First-principles data

Q: What does r²SCAN give for a (10-11)-oriented Ir3Cu2 surface (space group R-3m) (9.2-Å-thick slab)?
A: The mean distance to the nearest neighbour is 2.544 Å, the distance between the film's outermost nuclei is 8.219 Å and the shortest distance between two atoms is 2.497 Å.

Q: What does r²SCAN give for a (001)-oriented Na2Li2HfO4 surface (space group C2/m) (6.1-Å-thick slab)?
A: The mean distance to the nearest neighbour is 2.020 Å, the distance between the film's outermost nuclei is 4.573 Å and the shortest distance between two atoms is 1.856 Å.

Task: estimate the r²SCAN result for a (10-10)-oriented Hf3Co2Zn3 surface (space group P-62m) (17.4-Å-thick slab).
Answer: mean distance to the nearest neighbour 2.576 Å, distance between the film's outermost nuclei 16.04 Å and shortest distance between two atoms 2.459 Å

Q: What does HSE06 give for a (100)-oriented SrMg2O3 surface (space group Immm) (10.0-Å-thick slab)?
A: The mean distance to the nearest neighbour is 2.062 Å, the distance between the film's outermost nuclei is 8.591 Å and the shortest distance between two atoms is 1.924 Å.

Q: What does r²SCAN give for a (001)-oriented MoNiB2 surface (space group Pnma) (4.5-Å-thick slab)?
A: The mean distance to the nearest neighbour is 2.002 Å, the distance between the film's outermost nuclei is 3.468 Å and the shortest distance between two atoms is 1.833 Å.

Q: What does HSE06 give for a (11-20)-oriented ordered Mg0.25Cd0.5Zn0.25S surface (space group R3m) (4.0-Å-thick slab)?
A: The mean distance to the nearest neighbour is 2.359 Å, the distance between the film's outermost nuclei is 2.436 Å and the shortest distance between two atoms is 2.233 Å.

Task: estimate the PBEsol result for a (101)-oriented Tl2SeCl2Br4 surface (space group I4/m) (17.4-Å-thick slab).
Answer: mean distance to the nearest neighbour 2.657 Å, distance between the film's outermost nuclei 14.82 Å and shortest distance between two atoms 2.375 Å

Q: What does r²SCAN give for a (010)-oriented Ta10Nb3 surface (space group P-1) (10.8-Å-thick slab)?
A: The mean distance to the nearest neighbour is 2.714 Å, the distance between the film's outermost nuclei is 9.788 Å and the shortest distance between two atoms is 2.547 Å.

Task: estimate the r²SCAN result for a (110)-oriented WRu2Al surface (space group Fm-3m) (10.7-Å-thick slab).
Answer: mean distance to the nearest neighbour 2.569 Å, distance between the film's outermost nuclei 9.050 Å and shortest distance between two atoms 2.477 Å

Q: What does r²SCAN give for a (001)-oriented MoPd2 surface (space group Cmcm) (11.1-Å-thick slab)?
A: The mean distance to the nearest neighbour is 2.628 Å, the distance between the film's outermost nuclei is 9.025 Å and the shortest distance between two atoms is 2.436 Å.

Q: What does r²SCAN+D3(BJ) give for a sheet of WSSe (space group Pnnm) (2 layers)?
A: The mean distance to the nearest neighbour is 2.444 Å, the height between the outermost atoms is 9.860 Å and the mean spacing of the layers is 6.428 Å.

Q: What does r²SCAN give for a (10-11)-oriented La2AuAl6Ge4 surface (space group R-3m) (11.0-Å-thick slab)?
A: The mean distance to the nearest neighbour is 2.603 Å, the distance between the film's outermost nuclei is 10.05 Å and the shortest distance between two atoms is 2.436 Å.

Q: What does HSE06 give for a (110)-oriented Sc2Zr2O7 surface (space group C2/m) (15.8-Å-thick slab)?
A: The mean distance to the nearest neighbour is 1.990 Å, the distance between the film's outermost nuclei is 15.07 Å and the shortest distance between two atoms is 1.945 Å.

Q: What does r²SCAN+D3(BJ) give for a 2D slab of HfTi2Te6 (space group P-31m) (4-layer slab)?
A: The mean distance to the nearest neighbour is 2.789 Å, the height between the outermost atoms is 23.47 Å and the mean spacing of the layers is 6.679 Å.

Task: estimate the PBEsol result for a (100) film of TiPdNiAu (about 8 Å thick, with Cd for the outermost Au).
Answer: mean distance to the nearest neighbour 2.585 Å, height between the outermost atoms 6.587 Å and distance from a replaced site to the nearest atom of the rest of the film 2.754 Å

Q: What does PBEsol give for a (100) film of SrCu2As2 (about 11 Å thick (on the ordered crystal's own axes), with Ag for the outermost Cu)?
A: The mean distance to the nearest neighbour is 2.567 Å, the height between the outermost atoms is 9.016 Å and the distance from a replaced site to the nearest atom of the rest of the film is 2.561 Å.

Q: What does r²SCAN give for a (11-20)-oriented Zr4SnPN2 surface (space group P-6m2) (8.3-Å-thick slab)?
A: The mean distance to the nearest neighbour is 2.343 Å, the distance between the film's outermost nuclei is 7.273 Å and the shortest distance between two atoms is 2.132 Å.

Task: estimate the r²SCAN result for a (10-10)-oriented Ca2Cu3Ga surface (space group P6_3/mmc) (13.8-Å-thick slab).
Answer: mean distance to the nearest neighbour 2.676 Å, distance between the film's outermost nuclei 12.73 Å and shortest distance between two atoms 2.435 Å

Task: estimate the r²SCAN+D3(BJ) result for a 2D slab of CuAs2Se (space group P3m1) (2-layer slab).
Answer: mean distance to the nearest neighbour 2.375 Å, height between the outermost atoms 11.60 Å and mean spacing of the layers 7.031 Å

Q: What does r²SCAN give for a (11-20)-oriented NbTi2SiC4 surface (space group P3m1) (6.5-Å-thick slab)?
A: The mean distance to the nearest neighbour is 1.925 Å, the distance between the film's outermost nuclei is 4.931 Å and the shortest distance between two atoms is 1.790 Å.

Q: What does PBEsol give for a (11-20)-oriented silver indium telluride surface (space group P3m1) (6.8-Å-thick slab)?
A: The mean distance to the nearest neighbour is 2.716 Å, the distance between the film's outermost nuclei is 5.257 Å and the shortest distance between two atoms is 2.663 Å.

Task: estimate the PBEsol result for a (001)-oriented CrCoP surface (space group Pnma) (6.6-Å-thick slab).
Answer: mean distance to the nearest neighbour 2.226 Å, distance between the film's outermost nuclei 5.301 Å and shortest distance between two atoms 2.146 Å

Q: What does r²SCAN give for the (001) surface of TiIrZn2 (space group P21/m) (10.0 Å film)?
A: The mean distance to the nearest neighbour is 2.572 Å, the distance between the film's outermost nuclei is 8.872 Å and the shortest distance between two atoms is 2.512 Å.

Q: What does r²SCAN give for a (100)-oriented CaScTiPt2 surface (space group I-4m2) (10.9-Å-thick slab)?
A: The mean distance to the nearest neighbour is 2.672 Å, the distance between the film's outermost nuclei is 8.997 Å and the shortest distance between two atoms is 2.451 Å.

Q: What does PBEsol give for the (010) surface of Fe6PdNi5 (space group Cmmm) (15.9 Å film)?
A: The mean distance to the nearest neighbour is 2.454 Å, the distance between the film's outermost nuclei is 14.20 Å and the shortest distance between two atoms is 2.396 Å.

Q: What does r²SCAN give for the (110) surface of WNi2 (space group Immm) (10.6 Å film)?
A: The mean distance to the nearest neighbour is 2.522 Å, the distance between the film's outermost nuclei is 8.399 Å and the shortest distance between two atoms is 2.515 Å.

Task: estimate the r²SCAN result for a (010)-oriented Pd6AgZn2 surface (space group Fmmm) (10.9-Å-thick slab).
Answer: mean distance to the nearest neighbour 2.635 Å, distance between the film's outermost nuclei 8.895 Å and shortest distance between two atoms 2.601 Å

Q: What does r²SCAN give for the (10-10) surface of BaCuO2 (space group P3121) (11.4 Å film)?
A: The mean distance to the nearest neighbour is 2.025 Å, the distance between the film's outermost nuclei is 10.97 Å and the shortest distance between two atoms is 1.778 Å.

Task: estimate the HSE06 result for a (11-20)-oriented Y2CN2O2 surface (space group P-3m1) (3.7-Å-thick slab).
Answer: mean distance to the nearest neighbour 1.723 Å, distance between the film's outermost nuclei 1.983 Å and shortest distance between two atoms 1.225 Å

Q: What does r²SCAN give for a (100)-oriented SrScHfPt2 surface (space group I-4m2) (6.8-Å-thick slab)?
A: The mean distance to the nearest neighbour is 2.761 Å, the distance between the film's outermost nuclei is 4.557 Å and the shortest distance between two atoms is 2.544 Å.

Q: What does r²SCAN+D3(BJ) give for a 2D slab of Hf3PtS8 (space group P2/m) (2-layer slab)?
A: The mean distance to the nearest neighbour is 2.488 Å, the height between the outermost atoms is 8.852 Å and the mean spacing of the layers is 5.902 Å.

Task: estimate the PBEsol result for the (001) surface of Sr2Ag (space group C2/m) (7.5 Å film).
Answer: mean distance to the nearest neighbour 3.049 Å, distance between the film's outermost nuclei 6.183 Å and shortest distance between two atoms 2.793 Å